{"compound": "monoclinic double perovskite Sr2ScNbO6 (111) surface", "method": "DFT-r2SCAN", "specific surface energy [J m⁻²]": 1.34}
{"compound": "1T-platinum ditelluride", "method": "r2SCAN+D4", "mass density [g/cm³]": 9.91, "formation energy ΔE_cp relative to the most competing phases [meV atom⁻¹]": -81, "N(E_F) [per eV per atom]": 0.40, "experiment": "density 10.16 g/cm³ (moncheite)"}